| crystal | symmetry | case | theory | remark | carbon-13 contact hyperfine coupling [MHz] | dipolar part of the ¹³C hyperfine interaction, (A∥ − A_iso)/2 [MHz] |
|---|---|---|---|---|---|---|
| C | Fd-3m | Mn on C's site, charge +1, spin 1, about C3v symmetry, nucleus: C with 4 C at 1.53 to 1.55 Å, 3.91 Å from the atom with the most spin, mean of 12 alike | r2SCAN on HSE06 geometries | in a test radical the isotropic part was over 25% off the all-electron value | -0.63 | -0.16 |
| 4H-silicon carbide | - | point defect Ta_Si, 4H polytype, charge 0, spin 1/2, on the quasi-cubic site of Si, about C1 symmetry, nucleus: C with 3 Si at 1.87 to 1.88 Å and 1 Ta at 2.12 Å, 2.12 Å from the atom with the most spin | r2SCAN on HSE06 geometries | not fully relaxed; in a test radical the isotropic part was over 25% off the all-electron value | -11.9 | 1.17 |